Calculated properties

hexagonal Mg-Zn compound Mg7Zn (P-6m2) by PET-OMAD-S (machine-learned potential) -> Hill shear modulus 19.81 GPa, modulus of elasticity (Hill average) 50.77 GPa, ΔH_mix from the P63/mmc end members Mg and Zn 2.542 meV/atom, VRH Poisson's ratio 0.281, longitudinal wave speed c_L in a polycrystal 5.295 km s⁻¹, S-wave velocity of the polycrystalline material 2.921 km s⁻¹